Calculated properties

According to DFT (LDA), GeSi3 in I-42d has a theoretical minimum direct energy gap of 0.568 eV.
According to DFT-PBEsol, monoclinic Ba2ZnNAs in No. 11 has a theoretical minimum direct energy gap of 0.601 eV.
At the HSEsol level, monoclinic ordered Sn2.5Ge0.5Si2C in No. 8 ((001) in-plane biaxial strain of -2%) shows a strain energy E_s of 11.38 meV atom⁻¹ and an average in-plane stress (tensile positive) of -4.414 GPa.
According to DFT (r2SCAN), monoclinic Y3LuGa4 in No. 8 (remark: doubtful: two programs disagree under PBEsol) has an average bond length from Ga to its 2 closest atoms of 2.595 Å.
At the r2SCAN+SOC level, InGa4As2P3 in R3m shows a theoretical band gap of 1.08 eV.
At the DFT (r2SCAN) level, tetragonal Ga4CO4 in No. 82 (+1.5% [110] uniaxial strain) shows a cell volume per atom of 13.0 A^3/atom.
At the DFT-PBEsol level, tetragonal Sr2IrH5 in No. 107 shows a cell volume per atom of 13.5 A^3/atom.
According to SevenNet-0 (machine-learned potential), Ca2ScTaO6 in P4/mmm has a single-crystal elastic constant C44 of 63.55 GPa, a ν (Hill average) of 0.274, a polycrystalline longitudinal elastic wave velocity v_l of 7.080 km/s, an aggregate shear-wave velocity V_S of 3.948 km/s and a Debye temperature Θ_D from the average sound velocity of 554.0 K.